Within r2SCAN+rVV10, RuO4 adsorbed on a full inhibitor layer of hexafluoroacetylacetone (enol) (bound by Hhfac + NH2* → C5HO2F6* + NH3; 1.7 per nm²) on amorphous Si3N4 film surface with NH2 and NH site densities of 4.3 and 4.3 nm⁻², respectively (simulation cell cross-section 1.16 nm²) (remark: one patch of a glass that a learned potential made; the slab has a lower form) is found to have a shortest distance from the molecule's O to the surface's Si of 3.10 Å, a z(Ru, precursor) − z(top heavy atom, undisturbed layer) of -1.7 Å and a total Bader charge of the adsorbed molecule of -0.18 e.

Mo(CO)6 adsorbed on SiO2 (amorphous, 4.1 surface F per nm²) (simulation cell cross-section 1.45 nm²) was studied in r2SCAN+rVV10 (remark: one patch of a glass that a learned potential made; the slab has a lower form), where its shortest distance from the molecule's O to the surface's Si equals 3.16 Å and its total Bader charge of the adsorbed molecule equals 0.00 e.